Within rVV10, gamma-GaSe (R3m) (+2% uniaxial strain along [1-100]) is found to have a strain energy of 2.381 meV atom⁻¹ and a tension-positive uniaxial stress of 1.482 GPa. Within BEEF-vdW, GaSiO3 (P-31m) (+1.5% shear strain between [0001] and [11-20]) is found to have a strain energy of 0.383 meV atom⁻¹ and a shear stress σs of 0.654 GPa. Au2Ga2Te3Se (C2) (-2.4% biaxial strain in the (001) plane) was studied in r2SCAN meta-GGA, where its strain energy equals 7.906 meV atom⁻¹ and its mean in-plane stress σ∥ (positive = tensile) equals -1.848 GPa. Within GFN1-xTB (tight binding), Ti (P6/mmm) (+1.5% uniaxial strain along [0001], other dimensions held) is found to have a strain energy of 4.541 meV atom⁻¹ and a tension-positive uniaxial stress of 3.489 GPa. Within DFT (PBEsol), CsNaPdH2 (I4mm) (+1.5% biaxial strain in the (001) plane) is found to have a strain energy of 1.125 meV atom⁻¹ and a mean in-plane stress σ∥ (positive = tensile) of 0.546 GPa. Ca3MgO4 (Cmmm) (+0.8% uniaxial strain along [001]) was studied in BEEF-vdW, where its strain energy equals 0.400 meV atom⁻¹ and its tension-positive uniaxial stress equals 1.377 GPa. Cu2HgGeS2Te2 (Fmm2) (+1.6% biaxial strain in the (010) plane, other dimensions held) was studied in HSE06 hybrid DFT, where its strain energy equals 4.566 meV atom⁻¹ and its mean in-plane stress σ∥ (positive = tensile) equals 1.792 GPa. Zr4Mo4Al3Ga (Amm2) (-2.4% biaxial strain in the (001) plane) was studied in PET-OMat-S (machine-learned potential), where its strain energy equals 20.25 meV atom⁻¹ and its mean in-plane stress σ∥ (positive = tensile) equals -7.797 GPa. Within SevenNet-0 (machine-learned potential), awaruite (Ni3Fe) (-3% uniaxial strain along [110]) is found to have a strain energy of 5.209 meV atom⁻¹ and a tension-positive uniaxial stress of -5.541 GPa. Al4AsSb3 (P-4m2) (-1% uniaxial strain along [100]) was studied in r2SCAN meta-GGA, where its strain energy equals 0.810 meV atom⁻¹ and its tension-positive uniaxial stress equals -0.941 GPa. Within r2SCAN meta-GGA, ordered Cd0.625Hg0.375S (P3m1) (-2% biaxial strain in the (0001) plane) is found to have a strain energy of 5.910 meV atom⁻¹ and a mean in-plane stress σ∥ (positive = tensile) of -1.855 GPa. Within GFN1-xTB (tight binding), fcc Pt (+0.5% biaxial strain in the (110) plane) is found to have a strain energy of -0.539 meV atom⁻¹ and a mean in-plane stress σ∥ (positive = tensile) of -0.497 GPa. ordered In0.5Ga0.5N (P3m1) (-2% uniaxial strain along [0001]) was studied in PET-OMAD-S (machine-learned potential), where its strain energy equals 4.271 meV atom⁻¹ and its tension-positive uniaxial stress equals -4.975 GPa. TiGeO4 (I-4m2) (-3% biaxial strain in the (001) plane) was studied in r2SCAN meta-GGA, where its strain energy equals 21.29 meV atom⁻¹ and its mean in-plane stress σ∥ (positive = tensile) equals -10.29 GPa. PbSnSe2 (P4/mmm) (+1.6% biaxial strain in the (001) plane, other dimensions held) was studied in DFT (PBEsol), where its strain energy equals 6.152 meV atom⁻¹ and its mean in-plane stress σ∥ (positive = tensile) equals 2.183 GPa. Cd2Hg2SeS2Te (Pm) (-1% uniaxial strain along [010]) was studied in r2SCAN meta-GGA, where its strain energy equals 0.400 meV atom⁻¹ and its tension-positive uniaxial stress equals -0.442 GPa. Hf2CN4 (P-3m1) (+2% uniaxial strain along [0001]) was studied in DFT-LDA, where its strain energy equals 4.040 meV atom⁻¹ and its tension-positive uniaxial stress equals 5.662 GPa. MgScNO (P4/mmm) (-2.4% uniaxial strain along [001]) was studied in r2SCAN meta-GGA, where its strain energy equals 6.793 meV atom⁻¹ and its tension-positive uniaxial stress equals -8.666 GPa. KAsF6 (R-3) (+3% uniaxial strain along [0001]) was studied in DFT (PBEsol), where its strain energy equals 0.984 meV atom⁻¹ and its tension-positive uniaxial stress equals 0.662 GPa. 1T-HfS2 (P-3m1) (+2% uniaxial strain along [1-100]) was studied in rev-vdW-DF2, where its strain energy equals 3.509 meV atom⁻¹ and its tension-positive uniaxial stress equals 2.627 GPa. Be2SnSiP4 (I-4) (+3% biaxial strain in the (001) plane) was studied in DFT (PBEsol), where its strain energy equals 14.74 meV atom⁻¹ and its mean in-plane stress σ∥ (positive = tensile) equals 4.221 GPa. CsBrF2 (Pnnm) (+1.5% biaxial strain in the (010) plane) was studied in WC, where its strain energy equals 0.872 meV atom⁻¹ and its mean in-plane stress σ∥ (positive = tensile) equals 0.341 GPa. Within MACE-MPA-0 (machine-learned potential), ScAg3As2O8 (C2/m) (+3% uniaxial strain along [010]) is found to have a strain energy of 3.406 meV atom⁻¹ and a tension-positive uniaxial stress of 2.638 GPa. bronze-phase TiO2 (+0.75% shear strain between [001] and [010]) was studied in GFN1-xTB (tight binding), where its strain energy equals 0.133 meV atom⁻¹ and its shear stress σs equals 0.537 GPa.